DFT results

We ran r²SCAN+rVV10 with HSE06 band edges on rock-salt HoAs(100) on an orthorhombic Sc2Te3(001) substrate (remark: this method failed a lab check: a barrier's change between two metals on one substrate; 4f levels left out) and found that its electron barrier is 0.186 eV and its hole barrier is 0.142 eV.
We ran DFT-r2SCAN on MoSi (P213) and found that its bulk modulus is 224 GPa.